Calculated properties

| formula | case | method | remark | F–Ga bond length to the surface [Å] | height h above the top non-H atom of the adsorbate-free slab [Å] |
|---|---|---|---|---|---|
| clean GaAs(110) surface | F atom (bonded to Ga of the surface; one of 2 alike) of reacted SF6 (split into F3S (with no bond to the surface) and 3 × F (on Ga)), surface coverage 0.74 nm⁻² | r²SCAN+rVV10 | other products may be lower | 1.89 | 1.2 |